Computed values

Bi$_{2}$PoSe$_{2}$ in R3m, rhombohedral by HISS -> theoretical minimum direct band gap 0.717 eV, m$_{h}$* (harmonic average over directions) 0.203 m_0
Ti$_{3}$Pt$_{3}$Ge$_{2}$Si in Imm2, orthorhombic, (100) slab, 8.3 Å thick film by r²SCAN -> theoretical minimum direct band gap 0.179 eV
ZrSnS$_{4}$ in P2$_{1}$, monoclinic, (100) slab, 6.2 Å thick film by HSE -> theoretical minimum direct band gap 2.589 eV
ZnIn$_{4}$P$_{4}$S in R3m, rhombohedral, (11$\bar{2}$0) slab, 4.1 Å thick film by HSE -> theoretical minimum direct band gap 2.557 eV
BaZnOS in Pca21 by sX-LDA -> theoretical minimum direct band gap 2.604 eV
AgBr$_{3}$ in R$\bar{3}$m, rhombohedral, (11$\bar{2}$0) slab, 8.4 Å thick film by LDA -> theoretical minimum direct band gap 1.042 eV
ordered Rb$_{0.5}$Na$_{0.5}$HgBr$_{3}$ in R$\bar{3}$, rhombohedral by HSE -> theoretical minimum direct band gap 3.316 eV
SnSe3 in P21/m, (100) surface, 11.2 Å film by MS1 -> theoretical minimum direct band gap 0.555 eV
YbOBr in P4/nmm by HSE06+D3(BJ) (remark: 4f levels left out) -> theoretical minimum direct band gap 5.499 eV
ordered Mg$_{0.2}$Cd$_{0.8}$S$_{0.6}$Se$_{0.4}$ in R3m, rhombohedral by MS0 -> theoretical minimum direct band gap 1.279 eV
ordered Si$_{0.5}$Sn$_{0.5}$ in P$\bar{3}$m1, trigonal, (10$\bar{1}$0) slab, H-capped slab of thickness 3.7 Å by HSE -> theoretical minimum direct band gap 2.337 eV, surface formation energy with respect to the bulk and H$_{2}$ molecules 0.208 J/m^2
CuBiSF$_{2}$ in Cmcm, orthorhombic, (110) slab, 14.7 Å thick film by AM05 -> theoretical minimum direct band gap 2.290 eV
AcScTeO$_{6}$ in P312, trigonal, (11$\bar{2}$0) slab, 10.7 Å thick film by HISS -> theoretical minimum direct band gap 4.983 eV
RbCuO$_{2}$ in Cmcm, orthorhombic, (100) slab, 9.7 Å thick film by GGA-PBEsol -> theoretical minimum direct band gap 0.858 eV
PdNiTe in Pnma, (010) surface, 3.7 Å film by r²SCAN+rVV10 (remark: doubtful: the gap is so narrow that the bands may be crossed or inverted) -> theoretical minimum direct band gap 0.098 eV
HgTeSe$_{2}$ in C2/m, monoclinic by GW (G0W0@r²SCAN) -> theoretical minimum direct band gap 1.183 eV